[DFT-PBE] MgY2Ge2 (P4/mbm), La substituting for Y, 1 in 12: lattice constant a = 7.309 Å, lattice constant c = 4.273 Å, mean distance from the doped site to its 15 nearest neighbours = 3.430 Å, change in volume per atom = 1.390 %
[DFT-r2SCAN] Al3As2Sb (P3m1), neutral As-on-Sb antisite, 54-atom cell, from the pure elements: defect formation energy = -0.90 eV
[DFT-PBE] AlVSe4 (I-4, No. 82), neutral antisite vanadium on the aluminum sublattice, 30-atom supercell at +1.2% (001) epitaxial strain: net spin moment of the cell = 2 μB, largest spin moment on one atom = 1.024 μB
[revPBE] TaW3S8 (Pmm2, No. 25), neutral missing tungsten atom (VW) (site 2 of 3), pure-element reservoirs, 24-atom supercell (remark: doubtful: it includes the strain energy of another functional's geometry): defect formation energy = 5.99 eV
[DFT-r2SCAN] Ga2Al3P2As3 (Imm2, No. 44): hole mass (harmonic mean over directions) = 0.343 m_e
[PBEsol+D3] ZnO (F-43m), (110) surface, 9.7 Å film: surface energy = 1.60 J/m²
[HSE06@PBE] GeBiSbTe4 (R3m, No. 160), 2D sheet, thickness 1 layer: calculated band gap = 1.23 eV [experiment: bulk GeBiSbTe4 (trigonal, R-3m): band gap 0.2 eV]
[DFT-PBEsol] tin antimonide, slab model of the (001) surface, thickness of about 9 Å, with substitution of the outermost Sn by Y: density of states within about 0.2 eV of the Fermi level = 0.324 states/eV per atom
[rev-vdW-DF2] ordered Ge0.375Si0.625 (Amm2, No. 38), neutral missing silicon atom (VSi) (next to 2 Ge and 2 Si), supercell of 32 atoms, under germanium-rich conditions (remark: doubtful: it includes the strain energy of another functional's geometry): defect formation energy = 2.86 eV
[PET-OMat-S+D3(BJ) (machine-learned potential)] ordered In2S1.5Te1.5 (Cm, No. 8): bulk modulus = 28 GPa
[PBEsol+D3] Sn3ZnO4 (I4mm), sheet, 2 layers (remark: doubtful): ionization potential = 4.99 eV
[DFT-PBEsol] L21 FeCo2Ge, (110) slab, 4.0 Å thick film: net moment = 1.27 μB per atom